DFT results

r2SCAN gives the (210) surface plane of CsCl-type MnRh a surface energy of 2.17 J/m².
r2SCAN+rVV10 gives Hg₂CdSe₂S in Cmc2₁ a volume of 27.6 Å³ per atom.
AMSET (on r2SCAN's bands) predicts that potassium copper niobium sulfide (KCu₂NbS₄) in Ama2 (light: 520, lifetime: 1, gap: HSE06, bands: semilocal, shift: -0.53) (remark: with an input set by hand) has a mobility of electrons in the cell of 1.9 cm²/(V s) and a mobility of holes in the cell of 3.5 cm²/(V s).
r2SCAN predicts that the (10-11) surface of CaZn2N2 in P-3m1 has a surface energy of 0.94 J/m².
r2SCAN predicts that intermetallic CaAg₄Ga₂ in P4₂/mnm has a magnetic moment of 0.00 μB per atom.
r2SCAN predicts that NiCrTiS4 in Imma has a density of 3.97 g/cm³, an energy above competing phases of 4 meV/atom, a cohesive energy of 4.64 eV/atom and a states at Fermi level of 0.12 per eV per atom.
r2SCAN gives the (40-1) surface of Sc4SiN3 in C2/m a surface energy of 1.23 J/m².
r2SCAN+DMFT at 600 K, paramagnetic predicts that Ti₂ON in P4/mmm has a mass enhancement by DMFT of 1.33, an electronic heat capacity coefficient γ by DMFT, per formula unit of 6.7 mJ/(mol K²), an instantaneous local moment by DMFT of 1.498 μB, a lasting local moment by DMFT of 0.19 μB and a paramagnet's gap by DMFT of 0.0 eV.